Calculated properties

the product complex of the gas-phase abstraction RuCl4 + H → RuCl3 + HCl, doublet by ωB97X-D3(BJ) (remark: spin-contaminated) => Ru-Cl distance (bond that the reaction breaks) 2.47 Å, Ru-Cl Mayer bond order (bond that the reaction breaks) 0.46, H-Cl distance (bond that the reaction forms) 1.30 Å, H-Cl Mayer bond order (bond that the reaction forms) 0.91